First-principles data

| Compound | Space group | Theory | Result |
|---|---|---|---|
| RbGeVSe3 | P21/m | r2SCAN+rVV10 | V magnetic moment 1.86 Bohr magnetons |
| intermetallic BaCa4Rh | C2/c | DFT (r2SCAN) | Ba magnetic moment 0.20 Bohr magnetons; Rh magnetic moment 0.09 Bohr magnetons |
| VSe2 (vanadium selenide) | C2/m | r2SCAN+rVV10 | V magnetic moment 1.26 Bohr magnetons; Se magnetic moment -0.13 Bohr magnetons |
| intermetallic Nb2VGa2 | P4/mbm | DFT (r2SCAN) | Nb magnetic moment -0.20 Bohr magnetons; V magnetic moment 0.80 Bohr magnetons |
| intermetallic MnAgAu2 | P4/mmm | DFT (r2SCAN) | Mn magnetic moment 4.19 Bohr magnetons; Au magnetic moment 0.06 Bohr magnetons |
| Cr3TeI7 | P3m1 | r2SCAN+U+rVV10 | Cr magnetic moment 3.27 Bohr magnetons; Te magnetic moment -0.34 Bohr magnetons |
| Cs3LiPa3Se8 (cesium lithium protactinium selenide) | R-3m | r2SCAN+rVV10 | Pa magnetic moment 0.95 Bohr magnetons |
| ScMnFe2C (scandium manganese iron carbide) | P4/mmm | DFT (r2SCAN) | Sc magnetic moment -0.57 Bohr magnetons; Mn magnetic moment 2.88 Bohr magnetons; Fe magnetic moment 2.50 Bohr magnetons; C magnetic moment -0.11 Bohr magnetons |
| Na2PuTiSe4 (sodium plutonium titanium selenide) | P2/m | DFT (r2SCAN) | Pu magnetic moment 4.66 Bohr magnetons; Ti magnetic moment 1.04 Bohr magnetons |
| Ra2EuTeO6 | Fm-3m | DFT (r2SCAN) | Eu magnetic moment 6.57 Bohr magnetons; Te magnetic moment 0.03 Bohr magnetons |
| Ni14ZnSn | P4/mmm | DFT (r2SCAN) | Zn magnetic moment -0.03 Bohr magnetons |
| Ni2Pt8Cu | C2/m | DFT (r2SCAN) | Ni magnetic moment 1.10 Bohr magnetons |